## monoclinic HfO2 (space group P2_1/c, No. 14), Hf-site Nb paired with a H interstitial, charge +1, C1 symmetry, atom: the defect's H, with 1 O and 1 Nb as neighbours
r2SCAN results
bond angle θ(O-H-Nb): 66 °
H···A distance (A = nearest acceptor faced by O–H, here O): 1.92 angstrom
O···O separation in the O–H···O contact with the nearest acceptor that the bond faces: 2.59 angstrom
angle at H between the donor O and the nearest acceptor (O) that the O-H group faces: 123 °